First-principles data

A Ca-for-Hf substitution in monoclinic hafnium oxide in P2$_{1}$/c, monoclinic (total magnetic moment 0 μB for q = 0 and 1 μB for q = -1, metastable configuration at q = -1) was studied in DD-r2SCAN (remark: one charge is never the lowest (negative U); one vibration describes it poorly; from an extrapolated curve; such barriers missed their lab check, and real ones can be far lower), where its Marcus barrier for electron capture in charge state 0 equals 0.08 eV.

Within DD-r2SCAN, a Pd-for-Si substitution in alpha-quartz silica (total magnetic moment 2 μB for q = 0 and 1 μB for q = -1, metastable configuration at q = 0) (remark: a lower state was found; such barriers missed their lab check, and real ones can be far lower) is found to have a Marcus barrier for hole capture in charge state -1 of 1.87 eV.

A Ga-site vacancy in wurtzite gallium nitride in P6$_{3}$mc, hexagonal (total magnetic moment 0 μB for q = +1 and 1 μB for q = 0, metastable configuration at q = 0) was studied in DFT (r2SCAN) (remark: the spin is unsure; may be a broken-symmetry spin state; such barriers missed their lab check, and real ones can be far lower), where its Marcus barrier for electron capture in charge state +1 equals 2.31 eV, its height of the crossing point above the initial-state minimum in the configuration coordinate diagram, hole capture at q = 0 equals 0.02 eV and its Marcus barrier for hole capture in charge state 0 equals 0.02 eV.

A substitutional Ag dopant in silicon-I (spin-polarized, total moment 2 μB at charge state +1 and 1 μB at charge state 0) was studied in DFT (r2SCAN) (remark: the spin is unsure; the carrier changes its orbital on the way; such barriers missed their lab check, and real ones can be far lower), where its Marcus barrier for hole capture in charge state 0 equals 0.09 eV.

Interstitial Rh in alpha-Al2O3 in R-3c (net spin 2 μB at charge +1 and 1 μB at charge 0) was studied in HISS (remark: such barriers missed their lab check, and real ones can be far lower), where its Marcus barrier for electron capture in charge state +1 equals 0.07 eV and its Marcus barrier for hole capture in charge state 0 equals 2.07 eV.

Within DFT (r2SCAN), an As-for-O substitution in monoclinic gallium oxide (3-fold Ga-coordinated O site, mean distance 1.87 Å, total magnetic moment 1 μB for q = +2 and 0 μB for q = +1, metastable configuration for q = +2) (remark: one charge is never the lowest (negative U); the carrier changes its orbital on the way; the host also self-traps holes; such barriers missed their lab check, and real ones can be far lower) is found to have a Marcus barrier for hole capture in charge state +1 of 0.05 eV.

Within hybrid DFT (HSE06), a substitutional Se dopant in diamond-cubic germanium in Fd$\bar{3}$m, cubic (spin-polarized, total moment 0 μB at charge state +2 and 1 μB at charge state +1) (remark: such barriers missed their lab check, and real ones can be far lower) is found to have a Marcus barrier for electron capture in charge state +2 of 2.21 eV, a height of the crossing point above the initial-state minimum in the configuration coordinate diagram, hole capture at q = +1 of 0.70 eV and a Marcus barrier for hole capture in charge state +1 of 0.78 eV.